Calculated properties

HSE06 on r2SCAN geometries gives an O atom (neighbours Ga at 1.83 Å (which has 3 O), In at 2.15 Å (5 O), In at 2.17 Å (5 O); 2.78 Å from the defect) at an O vacancy (charge +1; the missing O was bonded to 2 Ga and 2 Zn; nearest metals Ga at 1.7 Å, Zn at 2.1 Å, Zn at 2.3 Å, Ga at 2.6 Å and Zn at 3.5 Å) in underdense amorphous InGaZnO4 of density 5.24 g/cm³ (remark: not checked against measurements; a learned potential made the glass; the structure isn't a minimum in HSE06; this form is never the stable one in HSE06) a ¹⁷O Fermi contact term of -64.9 MHz, a smallest-magnitude principal value of the ¹⁷O hyperfine tensor of -54.0 MHz, a principal value of A(¹⁷O) with the second-largest magnitude of -54.6 MHz and a ¹⁷O hyperfine tensor eigenvalue of greatest magnitude of -86.1 MHz.